Computed values

| crystal | symmetry | method | result |
|---|---|---|---|
| hexagonal AlCuNiZr | P-6m2 | MACE-MPA-0 (machine-learned potential) | c44 62.08 GPa; Poisson's ratio ν_H in the Hill approximation 0.291; polycrystalline longitudinal elastic wave velocity v_l 5.886 km/s; polycrystalline transverse sound velocity 3.198 km/s; Debye temperature (elastic) 429.2 K |
| hexagonal Mo2NiRu3 | P-6m2 | MACE-MPA-0 (machine-learned potential) | c44 72.94 GPa; Poisson's ratio ν_H in the Hill approximation 0.345; polycrystalline longitudinal elastic wave velocity v_l 5.871 km/s; polycrystalline transverse sound velocity 2.853 km/s; Debye temperature (elastic) 395.2 K |
| tetragonal GaPt4Sc5 | P4/mmm | PET-MAD-S 1.6 (machine-learned potential) | c44 55.81 GPa; Poisson's ratio ν_H in the Hill approximation 0.347; polycrystalline longitudinal elastic wave velocity v_l 4.019 km/s; polycrystalline transverse sound velocity 1.947 km/s; Debye temperature (elastic) 249.2 K |
| trigonal AlS3Si | P-31m | Hartree-Fock | c44 44.35 GPa; highest zone-center phonon frequency of the computed cell 564.2 cm^-1; Poisson's ratio ν_H in the Hill approximation 0.237; polycrystalline longitudinal elastic wave velocity v_l 7.816 km/s; polycrystalline transverse sound velocity 4.590 km/s; Debye temperature (elastic) 557.7 K |